Calculated properties

Cr5Mn4 (space group I4/mmm) | DFT-r2SCAN | mean Bader charge (Cr) 0.05 e | mean Bader charge (Mn) -0.06 e